| Formula | Space group | System | Method | Remark | Result |
|---|---|---|---|---|---|
| (Mg, Zr)-codoped w-AlN with Mg on 8.33% and Zr on 8.33% of cation sites | - | biaxially strained (0%) (0001) film, single Al$_{40}$Mg$_4$Zr$_4$N$_{48}$ SQS, coherent polarization reversal through the layered hexagonal phase | r2SCAN+rVV10 | - | V/N$_{cation}$ at the transition state 19.59 Å³; axial ratio c/a of the saddle-point configuration 1.415; computed bandgap (at the transition state) 1.99 eV |
| S at one N site 4.8 Å deep in the N-terminated ε-TaN(10-11) slab | - | - | RPBE on rescaled rev-vdW-DF2 geometries | the same calculation in rev-vdW-DF2 missed its lab check on pure metals | substitution energy (S taken from gaseous H2S minus H2, N returned to gaseous NH3 minus 3/2 H2) 2.70 eV |
| a regular As-As bond with added O near the interface of Al2O3 on As-terminated In0.5Ga0.5As(001) | - | 1.2 Å into the In0.5Ga0.5As from interface 1, the upper As-terminated (001) face of In0.5Ga0.5As against Al2O3 | TASK | one site in one model; the passivant doesn't stay bonded at the defect; the defect moves or rebonds away from this site; includes a wider rearrangement of the stack; the same calculation in HSE06 missed its lab check | defect transition level (0/-2) above E$_V$ of In$_{0.5}$Ga$_{0.5}$As 0.00 eV |
| a-InGaZnO (In:Ga:Zn = 1:2:1) | - | In atom (with a share of the trapped electrons; neighbours O at 2.11, 2.22 and 2.59 Å; nearest metal Zn at 2.64 Å; 3.1 Å from the defect) at interstitial H (charge -1; as a hydroxyl; nearest metals In at 2.6 Å, In at 2.6 Å, Ga at 2.7 Å, Ga at 2.8 Å and Ga at 3.0 Å) | r2SCAN meta-GGA | not checked against measurements; a learned potential made the glass; metals trap two of the electrons, and in HSE06 such forms are almost never as stable as charge +1; includes a lasting rearrangement of the glass; without the cell's charged background, about 0.2 eV higher per unit of positive charge; with the core hole its sign may differ | initial-state In 1s binding energy relative to the average for indium in the defect-free film 0.76 eV; initial-state In 1s core-level shift (CLS) from the same atom's binding energy in the pristine structure 1.07 eV |
| β-Ga$_2$O$_3$ | C2/m, no. 12 | pair made of a F dopant on an O site and a Li dopant on a Ga site, charge +1, spin 1, on the Ga site with 4 O at a mean 1.84 Å and the O site with 3 Ga at a mean 1.91 Å, about Cs symmetry, nucleus: Ga with 6 O at 1.93 to 2.07 Å, 2.01 Å from the atom with the most spin, mean of 2 alike | HSE06 hybrid DFT | the sign means little, as η is near 1 | ⁶⁹Ga quadrupole coupling constant 10.6 MHz; EFG asymmetry parameter η 0.95 |
| clean W(110) surface | - | C atom (in C4H10AlO; bonded to 3 H and C; one of 2 alike) of the adsorbed product of the step AlMe2(OiPr) → AlMe(OiPr)* + Me*, adsorbed at a surface density of 0.88 × 10¹⁴ per cm² | r2SCAN on r2SCAN+rVV10 geometries | the product may have lower forms | atoms-in-molecules (AIM) charge on C in the ground state 0.03 e; net Bader charge of the core-ionized carbon atom, core-hole charge included -1.10 e; core-hole-induced increase in the adsorbate's Bader electron count (overestimates CT) 0.50 |
| the reaction Si2H6* → 2 SiH3* on Ru/Si-terminated CsCl-type RuSi(110) precovered with 3.1 PF3 per nm² | - | 0.97 nm² cell | RPBE//rev-vdW-DF2 | the barrier may be too low, as DFT didn't follow the whole path | reverse activation barrier from the separately adsorbed products 1.45 eV; E$_a$,app (from the gas-phase reactant) 0.32 eV; E$_{TS}$(covered) − E$_{TS}$(clean), both relative to the gas phase 1.16 eV |
| short-circuited W(110)/Hf$_{0.5}$Zr$_{0.5}$O$_2$(001)/W(110) capacitor with a polar Pca2_1 film | - | 8 cation layers thick, ordered alloy under -1% biaxial strain, bcc W strained to match the film, abrupt interfaces, single domain, polarization relative to cubic fluorite | RPBE on r2SCAN+rVV10 geometries | not checked against measurements | out-of-plane electric field in the film (negative when opposite to the polarization) 2.1 MV/cm |
| clean CuO(111) | - | reaction CuCl2(NH3)* + NH3(g) → CuCl2(NH3)2* at a top Cu atom (originally bonded to 3 O), surface area of 1.39 nm² per cell | r2SCAN+rVV10 | not checked against measurements; a state may be metastable; an electron also moves, which the equation doesn't show; another spin state is close in energy; r2SCAN+rVV10 distorts this crystal's cell | reaction energy for uptake of the ligand -0.71 eV |
| Y-Mo co-doped m-HfO$_2$ (P21/c), 12.5 cat% Y and 6.25 cat% Mo | - | σ = 0, single SQS configuration, Hf$_{26}$Y$_4$Mo$_2$O$_{64}$ | r2SCAN+rVV10 | - | mass density ρ 9.290 g/cm³; ω$_{eff}$ of the polar phonons 331 cm-1 |
| bare hexagonal La2O3(0001) | - | ordered monolayer of the thiol C4H10S (R-SH → RS* + H*, R = butyl, H* on a surface anion), 4.99 molecules per nm², 2 per cell | rev-vdW-DF2 | this kind of calculation missed its lab check; such tilts were far too large; includes a rearrangement of the surface | average chain tilt angle with respect to the surface normal 13 ° |
| amorphous In-Ga-Zn oxide (In:Ga:Zn = 1:3:6) | - | O atom (bonded to 2 In and 2 Zn; 3.24 Å from the defect) at an O vacancy (charge +2; the missing O was bonded to 3 In and 1 Zn; nearest metals Zn at 2.4 Å, In at 2.4 Å, In at 2.5 Å, In at 2.7 Å and In at 2.9 Å) | LAK on r2SCAN geometries | such values missed their lab check; a learned potential made the glass; includes a lasting rearrangement of the glass | ¹⁷O quadrupole coupling C_Q (eQV_zz/h) 2.43 MHz |